Calculated properties

Q: What does DFT-r2SCAN give for MgPb3S2Se2 [R3m] (remark: doubtful: it includes the strain energy of another functional's geometry)?
A: The formation energy from the elements is -0.85 eV per atom.